First-principles data

B3Hf2Tl3Zr2 (#156)
functional: DFT (r2SCAN)
magnetic moment per atom: 0.00 Bohr magnetons per atom

CuBe4AlO6 (R-3m)
functional: r2SCAN+U
magnetic moment per atom: 0.00 Bohr magnetons per atom

CaMn2O4 (#62)
functional: r2SCAN+U
magnetic moment per atom: 0.00 Bohr magnetons per atom

Ca3PbS4 (#11)
functional: DFT (r2SCAN)
magnetic moment per atom: 0.00 Bohr magnetons per atom

Hf6N6ScSn2 (#164)
functional: DFT (r2SCAN)
magnetic moment per atom: 0.00 Bohr magnetons per atom

Mg3Co2F12 (P-421m)
functional: DFT (r2SCAN)
magnetic moment per atom: 0.00 Bohr magnetons per atom

Al5As9Be2Si2 (#5)
functional: DFT (r2SCAN)
magnetic moment per atom: 0.00 Bohr magnetons per atom

Nd2PRbTe2 (#164)
functional: r2SCAN+rVV10
remark: 4f moments left out
magnetic moment per atom: 0.00 Bohr magnetons per atom

H2RuThZn (#194)
functional: DFT-PBEsol
magnetic moment per atom: 0.00 Bohr magnetons per atom

Co3Ir5 (#15)
functional: DFT (r2SCAN)
magnetic moment per atom: 0.94 Bohr magnetons per atom

Ti2V4C5 (C2/m)
functional: DFT (r2SCAN)
magnetic moment per atom: 0.00 Bohr magnetons per atom

Cr8Mn (#139)
functional: DFT (r2SCAN)
magnetic moment per atom: 0.00 Bohr magnetons per atom